[DFT-HSE06] tetragonal AlAuZn2Te4 in I-42m, tetragonal: calculated E_gap = 1.7 eV
[r2SCAN+rVV10] rock-salt CdS in Fm-3m, (311) surface: surface energy per unit area = 0.7 J/m^2
[r2SCANh] CuZnGeO4 in P4122: calculated E_gap = 2.6 eV
[G0W0 from r2SCAN, before the exciton] AgMg2GaSe4 in Pmn21: calculated QP gap Eg (G₀W₀, no e–h interaction) = 3.03 eV